Formula & Space group & Case & Method & Remark & Result \\
\hline
gallium mononitride & - & nanosheet & DFT-r2SCAN & doubtful & lowest optical phonon at the zone centre (negative if imaginary) 288.2 cm⁻¹ \\
tetragonal sodium lanthanum titanate & P4/mmm & shear strain of +5.4% between the [100] and [001] directions & DFT-PBE & - & mean distance to the nearest neighbour 2.086 Å; shortest distance from Ti to its first shell of neighbours 1.895 Å; longest distance from Ti to its first shell of neighbours 2.042 Å \\
Ti2NiSn & Ama2 & - & DFT-PBEsol & doubtful: it includes the strain energy of another functional's geometry & energy of formation -0.30 eV/atom \\
orthorhombic ordered TiSi0.75Ge0.25 & Cmmm & - & DFT-r2SCAN & - & density of states within about 0.4 eV of the Fermi level 0.565 states/eV per atom \\